DFT results

DFT (PBE) predicts that CsSnI2Br (Imma) (atomic ordering with C2/m symmetry) (remark: doubtful: it includes the strain energy of another functional's geometry) has an energy relative to the ordered P4/mmm structure of 2.247 meV atom⁻¹.
revTPSS gives ZrNbN2 (Fd-3m) (remark: doubtful: it includes the strain energy of another functional's geometry) an energy relative to the ordered P4/mmm structure of -23.73 meV atom⁻¹.
PET-OMAD-S (machine-learned potential) predicts that Zr3TiN4 (I4/mmm) has an energy relative to the ordered P4/mmm structure of 3.126 meV atom⁻¹.
TPSS gives Cd3SnTe4 (I4/mmm) (remark: doubtful: it includes the strain energy of another functional's geometry) an energy relative to the ordered P4/mmm structure of -7.228 meV atom⁻¹.
LAK predicts that MnNi3Al2 (I4/mmm) (I4/mmm-ordered, unlike-pair fraction 67%) (remark: doubtful: it includes the strain energy of another functional's geometry) has an energy relative to the ordered P4/mmm structure of -11.11 meV atom⁻¹.
PET-OMAD-S (machine-learned potential) gives ordered Al0.5In0.5 (Imma) an energy relative to the ordered P4/mmm structure of 5.243 meV atom⁻¹.
DFT-LDA gives MgHgTe2 (Imma) (remark: doubtful: it includes the strain energy of another functional's geometry) an energy relative to the ordered P4/mmm structure of 36.03 meV atom⁻¹.
DFT-LDA gives TeSe (Imma) (remark: doubtful: it includes the strain energy of another functional's geometry) an energy relative to the ordered P4/mmm structure of 12.20 meV atom⁻¹.
SevenNet-l3i5 (machine-learned potential) predicts that Sn3PbSeS3 (Pm-3m) has an energy relative to the ordered P4/mmm structure of -7.820 meV atom⁻¹.
PET-OMAD-S (machine-learned potential) gives ordered Sc0.5Ga0.5N (Imma) an energy relative to the ordered P4/mmm structure of -31.46 meV atom⁻¹.
PW91 predicts that ordered Zr0.25Ti0.75N (Imma) (remark: doubtful: it includes the strain energy of another functional's geometry) has an energy relative to the ordered P4/mmm structure of 0.542 meV atom⁻¹.
revPBE+D3(BJ) predicts that ordered LiBr0.5Cl0.5 (Fd-3m) (remark: doubtful: it includes the strain energy of another functional's geometry) has an energy relative to the ordered P4/mmm structure of -5.945 meV atom⁻¹.
DFT (PBE) gives ordered PbS0.5Se0.5 (R-3m) (remark: doubtful: it includes the strain energy of another functional's geometry) an energy relative to the ordered P4/mmm structure of -8.730 meV atom⁻¹.
DFT (PBEsol) gives SnPbS2 (Fd-3m) an energy relative to the ordered P4/mmm structure of -2.776 meV atom⁻¹.
DFT (PBEsol) gives ordered PbS0.75Se0.25 (I4/mmm) an energy relative to the ordered P4/mmm structure of 0.460 meV atom⁻¹.